Simulation summary

RbAlO2 (Pbca) / HSE06 hybrid DFT / calculated Eg 5.7 eV
hexagonal ThInKCl₆ (No. 174) / r2SCAN+rVV10 / calculated Eg 2.8 eV